HSEsol run on InGaSe2 [P4/ncc, tetragonal] finished: calculated Eg = 0.00 eV